DFT results

## rhombohedral Ca1 Ge1 O3(11-20) slab (R-3, no. 148), 5.2 Å thin film
DFT-r2SCAN results
CBM depth below vacuum: 2.67 eV

## monoclinic S8 Sn1 Ta1 W2 (Cm, no. 8)
r2SCAN+D3(BJ) results
formation energy: -0.81 eV per atom

## BaMgCu (P4/nmm), (100) surface, 10.8 Å film
DFT (LDA) results
DOS near E_F (about ±0.2 eV): 0.791 states/eV per atom

## monoclinic C2 Nb2 Ti1(110) slab (C2/c, no. 15), 17.8 Å thin film
DFT-HSE06 results
work function φ: 3.53 eV

## Ti4IrAu (P4/mmm), (101) surface, 11.6 Å film
r2SCAN+SOC results
work function φ: 3.24 eV

## orthorhombic Co2 Ga1 Sn3 (Fmm2, no. 42)
PET-OMat-S (machine-learned potential) results
θ_D from elastic constants: 316.6 K

## argutite (GeO2), Pt on the Ge site, 1 in every 8 substituted
MACE-MPA-0 (machine-learned potential) results
ΔE_sub: 3.89 eV

## orthorhombic Ga5 U3 (Cmmm, no. 65), Ge on the Ga site (site 2 of 3), with 5% germanium
DFT-r2SCAN results
DOS near E_F (about ±0.4 eV): 1.408 states/eV per atom

## rhombohedral Pt2 Sn5(10-11) slab (R-3m, no. 166), 3.9 Å thin film
DFT-PBEsol results
DOS near E_F (about ±0.2 eV): 0.561 states/eV per atom

## tetragonal Ca1 Cu2 Mg2(100) slab (I4/mmm, no. 139), 6.2 Å thin film
DFT-PBEsol results
work function φ: 3.51 eV

## monoclinic Au1 Sb3 Se3 (P2_1/m, no. 11), Bi on the Sb site (next to 2 Au and 3 Se), 1 in every 12 substituted
DFT-PBEsol results
ΔE_sub: 0.00 eV

## monoclinic Nb1 S2 Se2 Ti1 (C2/m, no. 12)
rVV10 results
theoretical E_gap: 0.00 eV

## tetragonal Ni1 Pt1 Si1(100) slab (P4/nmm, no. 129), 12.4 Å thin film
DFT-HSE06 results
work function φ: 4.88 eV

## orthorhombic Mg1 Sb2 Sr2(100) slab (Cmc2_1, no. 36), 7.1 Å thin film
DFT-HSE06 results
CBM depth below vacuum: 3.27 eV

## Ga3SiCN3 (Pm)
PET-OMat-S (machine-learned potential) results
atomic volume: 11.3 A^3/atom

## orthorhombic O4 Pt1 Se1 (Cmcm, no. 63)
DFT-HSE06 results
atomic volume: 11.9 A^3/atom